Calculated properties

HSE06@PBE run on Ga2SeS (P-3m1), 2D sheet, thickness of 3 layers finished: calculated smallest direct gap = 2.519 eV
HISS run on Al4CuCo (P3m1), aluminum-site gallium (next to 9 Al and 3 Cu), 1/16 substitution finished: density of states within about 0.4 eV of the Fermi level = 0.293 states/eV per atom, spin polarisation near the Fermi level = -8.36 %, net spin moment of the cell = 7.632 μB, largest spin moment on one atom = 1.910 μB
DFT-r2SCAN run on Ca3AuSn3Ge2 (P-62m), (10-10) surface, 13.0 Å film finished: work function = 3.04 eV
HSEsol run on α-ThSi2-type CaSi2 finished: density of states within about 0.4 eV of the Fermi level = 0.235 states/eV per atom
DFT-PBEsol run on Cr2CaSe4 (P2/m), selenium-site sulfur (4-fold site), 1/16 substitution finished: net spin moment of the cell = 24 μB, largest spin moment on one atom = 2.935 μB
DFT-PBEsol run on La2Fe2Al2C (C2/m), (010) surface, 4.2 Å film finished: work function = 3.56 eV
DFT-r2SCAN run on NiAs-type CuSn (P63/mmc), tin-site palladium, doped with 6.25% palladium finished: lattice constant a = 4.112 Å, lattice constant c = 5.007 Å, mean distance from the doped site to its 6 nearest neighbours = 2.668 Å, change in volume per atom = -1.379 %
r2SCAN+rVV10 run on Zn4NiRh3 (P4/mmm) finished: density of states within about 0.4 eV of the Fermi level = 0.539 states/eV per atom